First-principles data

[DFT-PBEsol] Fe3MnN [#123], +2.25% shear strain between [001] and [110]: density of states within about 0.2 eV of the Fermi level = 1.126 states/eV per atom, spin polarisation near the Fermi level = -33.24 %, largest spin moment on one atom = 2.947 μB, energy relative to the unstrained cell = 0.904 meV/atom, shear stress = 1.243 GPa
[revTPSS] Mn2P [#189], spins ferromagnetic (remark: doubtful: the average over energy may be far from the value at the Fermi level itself, and can even change the other way): density of states within about 0.2 eV of the Fermi level = 0.804 states/eV per atom
[DFT-r2SCAN] Au3Ge [Fm-3m], at 15 GPa: density of states within about 0.2 eV of the Fermi level = 0.159 states/eV per atom, mean Fermi velocity = 13.05 10⁵ m/s
[SCAN] PdIr2 [#139], -4.5% uniaxial strain along [001], other dimensions held: density of states within about 0.2 eV of the Fermi level = 0.960 states/eV per atom, energy relative to the unstrained cell = 42.03 meV/atom, uniaxial stress, positive in tension = -22.96 GPa
[DFT-PBE] NiTi2CN2 [#156]: density of states within about 0.2 eV of the Fermi level = 0.506 states/eV per atom
[SCAN] WTaTi2N4 [#156], +3% biaxial strain in the (0001) plane, other dimensions held: density of states within about 0.2 eV of the Fermi level = 0.432 states/eV per atom
[DFT-r2SCAN] MoNbS2Se2 [#6]: density of states within about 0.2 eV of the Fermi level = 0.549 states/eV per atom
[DFT-PBEsol] TiCaAsBr [#25], on the lattice of CaTiAsI (remark: doubtful): density of states within about 0.2 eV of the Fermi level = 0.378 states/eV per atom, spin polarisation near the Fermi level = 96.50 %
[DFT-PBEsol] SnSi3CGe3 [Pmm2]: density of states within about 0.2 eV of the Fermi level = 0.172 states/eV per atom
[SCAN] NbNi3 [Pmmn]: density of states within about 0.2 eV of the Fermi level = 0.612 states/eV per atom
[DFT-PBEsol] TaVC2 [#166], +3% biaxial strain in the (10-10) plane: density of states within about 0.2 eV of the Fermi level = 0.449 states/eV per atom, mean Fermi velocity = 4.503 10⁵ m/s
[DFT-r2SCAN] Ta2W3CN4 [Amm2], +0.5% uniaxial strain along [001]: density of states within about 0.2 eV of the Fermi level = 0.323 states/eV per atom